{"compound": "bismuth molybdenum oxide (Bi2Mo2O7)", "space_group": "#9", "method": "r²SCAN+U", "G-modulus [GPa]": 61, "Young's modulus [GPa]": 154}
{"compound": "actinium iron germanide (AcFe2Ge2)", "space_group": "#12", "method": "DFT (r2SCAN)", "G-modulus [GPa]": 47, "Young's modulus [GPa]": 118}
{"compound": "TlSbTe2", "space_group": "#166", "method": "r²SCAN+rVV10", "G-modulus [GPa]": 21.7, "Young's modulus [GPa]": 54.2}
{"compound": "Sc2SeS2", "space_group": "Fddd", "method": "r²SCAN+rVV10", "G-modulus [GPa]": 41, "Young's modulus [GPa]": 100}